Density: theory against experiment

domeykite (Cu3As)
- experiment: 7.81 g/cm³ (domeykite)
- experiment: 8 g/cm³ (cubic)
- calculated, LDA: 8.45 g/cm³
- calculated, PBEsol: 8.22 g/cm³
- calculated, r2SCAN: 8.04 g/cm³

delafossite AgCrO2
- experiment: 6.63 g/cm³ (delafossite type)
- experiment: 6850 kg/m³, or 6.85 g/cm³
- calculated, r²SCAN+U+rVV10: 6.74 g/cm³
- calculated, PBE: 6.57 g/cm³
- calculated, r²SCAN+rVV10: 6.78 g/cm³
- calculated, PBEsol: 6.528 g/cm³
- calculated, r2SCAN: 6.7 g/cm³

Cs2MoO4 (Pnma)
- experiment: 4.36 g/cm³ (orthorhombic, ceramic, 298 K, theoretical density from X-ray lattice parameters, powder XRD)
- experiment: 4.38 g/cm³ (orthorhombic, 298 K)
- calculated, r2SCAN: 3.73 g/cm³

3R-WS2 (R3m)
- experiment: 7.73 g/cm³ (3R)
- calculated, PBE+D3(BJ): 7.904 g/cm³
- calculated, r²SCAN+D4: 7.53 g/cm³
- calculated, r²SCAN+D3(BJ): 7.644 g/cm³
- calculated, vdW-DF3-opt2: 7.69 g/cm³
- calculated, rev-vdW-DF2: 7.638 g/cm³

Tl2GeS3 (P-1)
- experiment: 5.66 g/cm³ (triclinic, directly measured density)
- experiment: 5.83 g/cm³ (triclinic, directly measured density)
- experiment: 5.95 g/cm³ (triclinic, calculated from measured cell, X-ray)
- calculated, r²SCAN+rVV10: 6.06 g/cm³
- calculated, HSE06: 5.44 g/cm³
- calculated, r2SCAN: 5.75 g/cm³
- calculated, HSEsol: 6.04 g/cm³

CeC2 (I4/mmm)
- experiment: 5.47 g/cm³
- experiment: 5.586 g/cm³ (CaC2 type)
- experiment: 5.56 g/cm³ (X-ray density)
- calculated, PBEsol: 6.348 g/cm³

bismoclite (BiOCl)
- experiment: 7.76 g/cm³ (bismoclite, calculated from unit cell, X-ray density)
- experiment: 7.72 g/cm³ (bismoclite)
- experiment: 7.5 g/cm³ (bismoclite)
- experiment: 7.7 g/cm³ (bismoclite, calculated from X-ray cell)
- calculated, PBE: 6.92 g/cm³
- calculated, HSE06: 7.26 g/cm³

A15 Mo3Ge
- experiment: 9.7 g/cm³ (cubic)
- calculated, PBE: 9.796 g/cm³
- calculated, r2SCAN: 9.96 g/cm³
- calculated, PBEsol: 10.12 g/cm³
- calculated, LDA: 10.27 g/cm³

CeZn11 (I41/amd)
- experiment: 7.32 g/cm³ (BaCd11 type, X-ray density, X-ray powder diffraction)
- calculated, r2SCAN: 7.63 g/cm³

Ni2FeO2(BO3) ludwigite
- experiment: 5.19 g/cm³ (bonaccordite)
- calculated, r²SCAN+U: 5.16 g/cm³
- calculated, r2SCAN: 5.23 g/cm³

Y2MnS4 (Cmc21)
- experiment: 3.94 g/cm³ (MnY2S4 type)
- calculated, PBE: 3.99 g/cm³
- calculated, HSE06: 3.97 g/cm³
- calculated, r2SCAN: 3.97 g/cm³
- calculated, r²SCAN+rVV10: 4.02 g/cm³

Th3P4-type Nd3Te4
- experiment: 7.41 g/cm³ (cubic, theoretical density)
- calculated, r2SCAN: 7.16 g/cm³
- calculated, r²SCAN+rVV10: 7.3 g/cm³